Crystal & Case & Method & Remark & Result \\
\hline
Al$_{2}$O$_{3}$ (amorphous, 7.2 surface OH per nm²) & In atom (in C2H6In; bonded to 2 C, and to 2 O of the surface) of the adsorbed product of the step O-H* + InMe3 → O-InMe2* + CH4, 0.90 nm⁻² coverage & HSE06 ΔSCF on r2SCAN+rVV10 geometries & its lab check passed, but had no case like this; one small patch, and a learned potential made the glass; the surface is metastable, as it has a lower form; its calibration, in a metal, may not carry over; the product may have lower forms & In 3d5/2 core ionization energy (relative to the vacuum level of the surface with no adsorbate, calibrated using one experimental peak) 450.24 eV \\
bare bixbyite In2O3(111) & surface In atom (bonded to 5 O, and to N of the adsorbate; 1.0 Å below the adsorbate-free surface's top heavy atom; one of 2 alike) beside intact adsorbed SiMe2(NMe2)2, coverage 0.56 per nm² & HSE06 ΔSCF on r2SCAN+rVV10 geometries & its lab check passed, but had no case like this; its calibration, in a metal, may not carry over & In 3d5/2 core ionization energy (relative to the vacuum level of the surface with no adsorbate, calibrated using one experimental peak) 449.50 eV \\
clean (110)-oriented In$_{0.5}$Ga$_{0.5}$As surface & surface In atom (bonded to 3 As, and to F of the adsorbate; 0.5 Å below the adsorbate-free surface's top heavy atom) beside reacted SF6 (split into F3S (with no bond to the surface), F (on In), F (on As) and F (on Ga)), 0.69 nm⁻² coverage & r2SCAN ΔSCF on r2SCAN+rVV10 geometries & its lab check passed, but had no case like this; the alloy is an ordered stand-in; its calibration, in a metal, may not carry over; other products may be lower & In 3d5/2 core ionization energy (relative to the vacuum level of the surface with no adsorbate, calibrated using one experimental peak) 449.34 eV \\
bare cubic TaN(100), distorted & In atom (in Cl2In; bonded to 2 Cl, and to Ta of the surface) of reacted InCl3 (split into Cl2In (on Ta) and Cl (on Ta)), coverage 0.65 per nm² & r2SCAN ΔSCF on r2SCAN+rVV10 geometries & its lab check passed, but had no case like this; the thin slab distorts; the surface is metastable, as it has a lower form; the slab is probably too thin, so it may be 0.4 eV off; its calibration, in a metal, may not carry over; other products may be lower & In 3d5/2 binding energy (referenced to the Fermi level, calibrated to one measured line) 444.30 eV \\